* alpha-cristobalite SiO$_{2}$ (101) surface carrying 4.9 × 10¹⁴ single silanols/cm², band of the Si-O stretch of OH bonded to Si (mixed with the bend of OH bonded to Si; motion of the slab's own bonds; 7 modes per cell) at the reacting site before the step O-H* + Si(nPr)(OMe)3 → O-Si(OMe)3* + C3H8, 1.6 nm² cell: PBEsol average interatomic distance in the bonds that stretch 1.642 Å